Computed values

* Th₃Si₅ (P-62m): r²SCAN+rVV10 mass per unit volume 8.01 g/cm3, E_coh per atom 6.08 eV/atom, Fermi-level density of states 0.564 per eV per atom; vs observed: Th3Si5 (hexagonal, P6/mmm): density = 7.91 g/cm³ (theoretical (X-ray) density)
* Ir₃P₂ (P-4m2), (110) surface: r²SCAN surface formation energy 1.67 J m-2
* polonium (Po) (Pm-3m), (10-14) surface: r²SCAN+rVV10 surface formation energy 0.33 J m-2
* Sr₃Sn₂O₇ (I4/mmm), (001) surface: r²SCAN surface formation energy 0.86 J m-2